First-principles data

| formula | symmetry | case | functional | result |
|---|---|---|---|---|
| Ti<sub>2</sub>HfNbC<sub>4</sub> | P4mm, tetragonal | fixed Ti<sub>2</sub>TaNbC<sub>4</sub> cell | r²SCAN | mean distance to the nearest neighbour 2.143 Å; mean distance from the Hf site to its 6 nearest neighbours 2.228 Å |
| ZrTeS<sub>4</sub> | P2/m, monoclinic | +5.4% shear, axes [100] and [010] | HSE06+D3 | mean distance to the nearest neighbour 2.575 Å; shortest distance from Zr to its first shell of neighbours 2.566 Å; longest distance from Zr to its first shell of neighbours 2.573 Å |
| IrLiIn<sub>2</sub> | Fm-3m, cubic | fixed IrRhIn<sub>2</sub> cell | r²SCAN | mean distance to the nearest neighbour 2.784 Å; mean distance from the Li site to its 8 nearest neighbours 2.784 Å |
| HfPdCuGa<sub>2</sub> | I-4m2, tetragonal | fixed HfPdCuSi<sub>2</sub> cell | r²SCAN | mean distance to the nearest neighbour 2.441 Å; mean distance from the Ga site to its 5 nearest neighbours 2.362 Å |
| Rb<sub>2</sub>LiIrBr<sub>6</sub> | P-3m1, trigonal | (11-20) plane strained biaxially by +2.4%, remaining dimensions unchanged | r²SCAN | mean distance to the nearest neighbour 2.751 Å; shortest distance from Br to its first shell of neighbours 2.514 Å; longest distance from Br to its first shell of neighbours 2.744 Å |
| Al<sub>2</sub>PSb | Pmn2<sub>1</sub>, orthorhombic | fixed Ga<sub>2</sub>PSb cell | r²SCAN | mean distance to the nearest neighbour 2.436 Å; mean distance from the Al site to its 4 nearest neighbours 2.513 Å |
| ZrMoZn<sub>4</sub> | F-43m, cubic | (111) plane strained biaxially by +1%, remaining dimensions unchanged | r²SCAN | mean distance to the nearest neighbour 2.655 Å; shortest distance from Zn to its first shell of neighbours 2.505 Å; longest distance from Zn to its first shell of neighbours 2.554 Å |
| Bi<sub>3</sub>InS<sub>6</sub> | R3m, rhombohedral | (0001) plane strained biaxially by +4.5%, remaining dimensions unchanged | r²SCAN+D3(BJ) | mean distance to the nearest neighbour 2.764 Å; shortest distance from Bi to its first shell of neighbours 2.745 Å; longest distance from Bi to its first shell of neighbours 3.014 Å |
| MgZn3Ge4As8 | P1 | on the lattice of MgZn3Si4As8 | HSE | mean distance to the nearest neighbour 2.409 Å; mean distance from the Ge site to its 4 nearest neighbours 2.404 Å |
| HgZn3Se2Te2 | R3m | +2% uniaxial strain along [1-100], other dimensions held | r²SCAN | mean distance to the nearest neighbour 2.566 Å; shortest distance from Se to its first shell of neighbours 2.459 Å; longest distance from Se to its first shell of neighbours 2.649 Å |
| LaCo<sub>2</sub>Al | R-3m, rhombohedral | fixed LaPd<sub>2</sub>Al cell | r²SCAN | mean distance to the nearest neighbour 2.575 Å; mean distance from the Co site to its 10 nearest neighbours 2.830 Å |
| MgZrN<sub>2</sub> | I4<sub>1</sub>/amd, tetragonal | (001) plane strained biaxially by -3%, remaining dimensions unchanged | r²SCAN | mean distance to the nearest neighbour 2.163 Å; shortest distance from N to its first shell of neighbours 2.163 Å; longest distance from N to its first shell of neighbours 2.389 Å |
| TiMoS<sub>4</sub> | R3m, rhombohedral | fixed ZrMoS<sub>4</sub> cell | r²SCAN+D3(BJ) | mean distance to the nearest neighbour 2.449 Å; mean distance from the Ti site to its 6 nearest neighbours 2.447 Å |
| CaPtCN | P4/nmm | on the lattice of CaNiCN | r²SCAN | mean distance to the nearest neighbour 1.756 Å; mean distance from the Pt site to its 4 nearest neighbours 2.196 Å |
| VSe2 | P63mc | on the lattice of VS2 | rVV10 | mean distance to the nearest neighbour 2.458 Å; mean distance from the Se site to its 3 nearest neighbours 2.459 Å |
| Ir<sub>2</sub>Pt | Immm, orthorhombic | fixed Ir<sub>2</sub>Ni cell | r²SCAN | mean distance to the nearest neighbour 2.606 Å; mean distance from the Pt site to its 12 nearest neighbours 2.644 Å |